Computed values

- RuNiSi (#156), zinc substitutional on nickel (ZnNi) (next to 3 Ni, 6 Ru and 5 Si), site fraction 1/12: PBEsol substitution energy 1.13 eV